Calculated properties

CuAl2-type Ta2Ni
functional: HSE12s
near-Fermi-level density of states (DOS, window half-width ≈ 0.4 eV): 0.713 states/eV per atom

ordered WGe0.5Si1.5 (space group P21/m), neutral Vac_W center (next to 2 Ge and 8 Si), 24 atoms per supercell, pure elements as reference
functional: r²SCAN
defect formation energy: 2.9 eV

Al6C3N2 (space group R-3m), vanadium on the Al site (next to 1 N), 1 of 24 replaced
functional: GGA-PBEsol
remark: doubtful: the moment doesn't fit the electron count, so bands are partly filled on this k-mesh
total spin moment per cell: 2.128 μB
largest single-site spin moment (m_max): 1.317 μB

Co3Zn (space group R-3m)
functional: HSE
net spin moment: 1.4 μ_B/atom

1T-vanadium diselenide
functional: N12
near-Fermi-level density of states (DOS, window half-width ≈ 0.4 eV): 0.753 states/eV per atom
spin polarisation near the Fermi level: 12.27 %
largest single-site spin moment (m_max): 0.578 μB

Hf4C3N, slab model of the (110) surface, parent-cubic {100} orientation, with a thickness of about 11 Å
functional: HSEsol
calculated Eg: 0.0 eV

La2C2O (space group C2/c), (010)-oriented surface, t_film = 6.4 Å
functional: r²SCAN
near-Fermi-level density of states (DOS, window half-width ≈ 0.2 eV): 0.489 states/eV per atom

Sr4Pt2Au (space group R-3m)
functional: SCAN+rVV10
near-Fermi-level density of states (DOS, window half-width ≈ 0.2 eV): 0.576 states/eV per atom

TiRhCoSn (space group F-43m), (110) surface, 6.5 Å film
functional: LDA
remark: not the ground state; doubtful
largest single-site spin moment (m_max): 0.000 μB

Mg2Ge (space group P4/nmm), Al substituting for Mg (12-fold site), 1 in 16
functional: LDA
remark: doubtful: it includes the strain energy of another functional's geometry
energy of substitution: 0.2 eV

Co7Cu (space group Fm-3m), neutral Vac_Co center (next to 12 Co), 32-site supercell
functional: r2SCAN+rVV10
near-Fermi-level density of states (DOS, window half-width ≈ 0.4 eV): 0.845 states/eV per atom
spin polarisation near the Fermi level: -71.19 %
largest single-site spin moment (m_max): 1.979 μB

Co2PtNiCu4 (space group P3m1), (11-20)-oriented surface, t_film = 6.4 Å
functional: HISS
work function: 4.4 eV